Calculated properties

dolomite-type CdMgC2O6, +1.8% [1-100]/[0001] shear strain; PBE; softest optical mode frequency at q = 0 (negative if unstable) 129.7 cm⁻¹; mean high-frequency relative permittivity 3.066; static refractive index n(0) averaged over directions 1.751
rhombohedral BiLiTe2 (space group R-3m); PW91; softest optical mode frequency at q = 0 (negative if unstable) 55.01 cm⁻¹
HfMoCN (space group R3m); PET-OMat-S (machine-learned potential); softest optical mode frequency at q = 0 (negative if unstable) 48.60 cm⁻¹
hexagonal In2SeS (space group P63mc), external pressure of 4 GPa; PET-OMat-S+D3(BJ) (machine-learned potential); softest optical mode frequency at q = 0 (negative if unstable) 27.87 cm⁻¹
tetragonal TaSbSe5 (space group I4mm); MACE-MPA-0 (machine-learned potential); softest optical mode frequency at q = 0 (negative if unstable) -40.57 cm⁻¹
hexagonal Ba2LiNaSb2 (space group P-62m); PET-OMat-S (machine-learned potential); softest optical mode frequency at q = 0 (negative if unstable) 51.95 cm⁻¹
tetragonal ZnPtY2 (space group P4/mmm), biaxially strained by +1% in the (001) plane; PBE; softest optical mode frequency at q = 0 (negative if unstable) 78.67 cm⁻¹
rhombohedral AlRu8Nb3 (space group R3m); SevenNet-0 (machine-learned potential); softest optical mode frequency at q = 0 (negative if unstable) -75.09 cm⁻¹
orthorhombic TaTi (space group Cmmm), at the lattice parameters of TiMo; PBE; softest optical mode frequency at q = 0 (negative if unstable) -64.56 cm⁻¹
LiCrAsBr (space group P3m1); PBE; softest optical mode frequency at q = 0 (negative if unstable) 83.83 cm⁻¹
ReSSe, atomically thin sheet; PBE; softest optical mode frequency at q = 0 (negative if unstable) 150.9 cm⁻¹
monoclinic Sn3Si2GeO12 (space group P2); r²SCAN; softest optical mode frequency at q = 0 (negative if unstable) 59.64 cm⁻¹